Computed values

| formula | space group | system | theory | result |
|---|---|---|---|---|
| MgY2Te4 | No. 187 | - | PBE | wavenumber of the lowest-lying optical phonon at the Brillouin zone centre (negative if imaginary) 30.05 1/cm |
| α-lithium nitride | - | - | PBEsol | wavenumber of the lowest-lying optical phonon at the Brillouin zone centre (negative if imaginary) -96.68 1/cm |
| W2MoSi6 | C222 | - | PET-OMat-S (machine-learned potential) | wavenumber of the lowest-lying optical phonon at the Brillouin zone centre (negative if imaginary) 141.1 1/cm |
| AsF5 (arsenic pentafluoride) | No. 87 | at 1 gigapascals | PBE+D3(BJ) | wavenumber of the lowest-lying optical phonon at the Brillouin zone centre (negative if imaginary) -100.9 1/cm; relative permittivity ε_r (electronic contribution, averaged over directions) 2.247; directionally averaged long-wavelength refractive index 1.499; optical birefringence (extraordinary minus ordinary) 0.088 |
| LuF3 | P-3m1 | - | PBE | wavenumber of the lowest-lying optical phonon at the Brillouin zone centre (negative if imaginary) 136.7 1/cm |
| Ga3AlN4 | Cmmm | on the lattice of Sc3AlN4 | r2SCAN | wavenumber of the lowest-lying optical phonon at the Brillouin zone centre (negative if imaginary) -152.1 1/cm |
| ordered Mg0.5Cd0.5Br2 | - | two-dimensional structure | PBE | wavenumber of the lowest-lying optical phonon at the Brillouin zone centre (negative if imaginary) 55.64 1/cm |
| hcp palladium | - | (10-10) plane strained biaxially by -1% | PET-OMAD-S (machine-learned potential) | wavenumber of the lowest-lying optical phonon at the Brillouin zone centre (negative if imaginary) 73.26 1/cm |